Crystal & Space group & Method & Theoretical band gap [eV] \\
\hline
ZrCu2Ge2 & I4/mmm & DFT-r2SCAN & 0.00 \\
tetragonal Sr$_{2}$GeSiN$_{4}$ & I$\bar{4}$ & B3PW91 & 5.08 \\